Computed values

r2SCAN with HSE06 band edges gives interstitial O in TiSn2O4 (P42/mbc) (in the growth that favours it most) (remark: further charges may be stable) a defect formation enthalpy with the Fermi energy at midgap of 2.02 eV.